Simulation summary

1. ordered Hf₀.₅Zr₀.₅O₂ (P-4m2, #115): HSE calculated least direct gap 6.05 eV, calculated band gap with spin-orbit coupling 5.97 eV, density 8.31 g/cm³, energy above competing phases 42 meV/atom
2. Ba2HfTe4 (Pbam): HSE calculated least direct gap 1.05 eV, calculated band gap with spin-orbit coupling 0.83 eV
3. Be₂Al₅Si₂As₉ (C2, #5): HSE calculated least direct gap 1.14 eV, calculated band gap with spin-orbit coupling 1.04 eV, density 3.86 g/cm³, energy above competing phases 36 meV/atom
4. Si₅O₄Se₆ (I-4, #82): HSE calculated least direct gap 3.69 eV, calculated band gap with spin-orbit coupling 3.66 eV
5. MnNb₂O₆ (P2₁/c, #14): HSE calculated least direct gap 3.92 eV
6. ZnAuF7 (Pmma): HSE calculated least direct gap 3.53 eV, calculated band gap with spin-orbit coupling 3.20 eV
7. YAlO₃ (Imma, #74): r²SCAN calculated least direct gap 4.96 eV
8. TaNCl2 (P63/m): HSE calculated least direct gap 3.26 eV, calculated band gap with spin-orbit coupling 3.15 eV
9. (C₆H₈ON₅)(NO₃) (P-1, #2): HSE calculated least direct gap 4.28 eV
10. Cs3W2N5 (P-3m1): r²SCAN calculated least direct gap 1.13 eV
11. BaCN2 (I4/mcm): HSE calculated least direct gap 4.03 eV
12. CuCd₂InS₄ (I-42m, #121): r²SCANh calculated least direct gap 1.32 eV, density 4.76 g/cm³, energy above competing phases 11 meV/atom
13. PbZrO3 (Pbam): HSE calculated least direct gap 3.86 eV, calculated band gap with spin-orbit coupling 3.57 eV
14. ZnBe3Te4 (P-43m): r²SCANh calculated least direct gap 2.77 eV, calculated band gap with spin-orbit coupling 2.47 eV, density 5.21 g/cm³, energy above competing phases 19 meV/atom
15. OsSbP (P2₁/c, #14): HSE calculated least direct gap 1.27 eV, calculated band gap with spin-orbit coupling 1.01 eV
16. Sc₂TeSe₂ (Immm, #71): r²SCANh calculated least direct gap 2.11 eV, density 4.61 g/cm³, energy above competing phases 30 meV/atom
17. CsNaBa2Hg2Se2S2F2 (C2/m): HSE calculated least direct gap 1.93 eV
18. GaSiS (R-3m, #166): HSE calculated least direct gap 1.76 eV, calculated band gap with spin-orbit coupling 1.75 eV
19. orpiment (As₂S₃) (P2₁/c, #14): HSE calculated least direct gap 2.94 eV [experiment: As2S3 (phase not stated): smallest direct gap = 2.8 eV (single crystal, absorption)]
20. Gd3NbO7 (Cmcm): HSE calculated least direct gap 4.54 eV
21. Sr₂(CN₂)F₂ (P6₃/mmc, #194): HSE calculated least direct gap 5.04 eV
22. Zn3Zr2TiN6 (P31m): HSE calculated least direct gap 3.34 eV, density 6.02 g/cm³
23. LiCd₁₁Zn₁₁BO₂₄ (P1, #1): B3LYP calculated least direct gap 2.08 eV, density 5.90 g/cm³, energy above competing phases 83 meV/atom
24. AlO(OH) (I4/m, #87): HSE calculated least direct gap 4.13 eV
25. cubic LaAlO₃: HSE calculated least direct gap 5.03 eV, calculated band gap with spin-orbit coupling 4.87 eV, density 6.59 g/cm³, energy above competing phases -40 meV/atom [experiment: LaAlO3 (amorphous): band gap = 5.6 eV; LaAlO3 (perovskite, R-3c): band gap = 5.6 eV; LaAlO3 (rhombohedral perovskite, R-3c): density = 6.51 g/cm³]
26. Cs₂K₂Ni₃F₁₀ (I4/mmm, #139): HSE calculated least direct gap 6.20 eV
27. ordered Sn₀.₁₂₅Ge₀.₁₂₅Si₀.₇₅ (R3m, #160): HSE calculated least direct gap 0.72 eV, calculated band gap with spin-orbit coupling 0.66 eV, density 3.39 g/cm³, energy above competing phases 77 meV/atom
28. CsHf₆O₂N₇ (C2/m, #12): r²SCAN+rVV10 calculated least direct gap 3.17 eV
29. Co₂ScAl₃O₈ (P2₁, #4): r²SCAN+U calculated least direct gap 2.98 eV
30. ordered Ge₀.₂₅Si₀.₇₅O₂ (P3₂21, #154): r²SCAN calculated least direct gap 5.80 eV
31. Ca₂BiVO₆ (Cmc2₁, #36): HSEsol calculated least direct gap 4.24 eV, calculated band gap with spin-orbit coupling 4.03 eV, density 5.05 g/cm³, energy above competing phases -41 meV/atom
32. Zr2N2Po (P42/nmc): r²SCANh calculated least direct gap 1.19 eV, calculated band gap with spin-orbit coupling 0.58 eV, density 6.90 g/cm³, energy above competing phases 19 meV/atom